Simulation summary

Crystal; Space group; Case; Method; Remark; Result
trigonal CoMn₂Ni₃; P3m1, #156; -; MACE-MPA-0 (machine-learned potential); without LO-TO splitting; top optical phonon 280 cm⁻¹
monoclinic AsInNa; C2/m, #12; +1% biaxial strain in the (001) plane; PET-MAD-S 1.6 (machine-learned potential); -; volume 25.2 Å³ per atom
tetragonal Pb₄S₂SnTe₃; I4mm, #107; -1.6% biaxial strain in the (001) plane; rSCAN; doubtful: the gap is so narrow that the bands may be crossed or inverted; computed band gap 0.14 eV
orthorhombic CuInS₂SeSr; Cmcm, #63; -; PET-OMat-S (machine-learned potential); -; energy of formation -0.91 eV per atom
B1 neptunium monosulfide; -; +1.6% biaxial strain in the (001) plane; SevenNet-0 (machine-learned potential); -; lowest optical phonon at the zone centre (negative if imaginary) 189.7 cm⁻¹
monoclinic C₄Ta₇V; Pm, #6; -; SCAN; -; computed band gap 0.00 eV
orthorhombic Nb₂Si₄TaW₄Zr; Amm2, #38; -; hybrid DFT (HSE06); -; volume 15.4 Å³ per atom
hexagonal CaH₆LuNa; P6̄, #174; +0.8% biaxial strain in the (11-20) plane; hybrid DFT (HSE06); -; computed band gap 4.19 eV
orthorhombic CsPo; Pbam, #55; -; DFT (PBEsol); -; bulk modulus 14 GPa
tetragonal Br₄Cs₂F₂Pb; I4/mmm, #139; -; PBEsol+D3; -; computed band gap 0.44 eV
cubic palladium monotelluride; F4̄3m, #216; -; PET-OMAD-S (machine-learned potential); -; "shear modulus (Hill average) 5.31 GPa; Young's modulus (Hill average) 15.59 GPa; energy relative to the P63/mmc structure 264.7 meV/atom; Poisson's ratio (Hill average) 0.469; longitudinal speed of sound in a polycrystal 3.503 km/s; transverse speed of sound in a polycrystal 0.853 km/s"
tetragonal Ag₂BaP₂; I4/mmm, #139; -; PET-OMat-S (machine-learned potential); -; energy of formation -0.46 eV per atom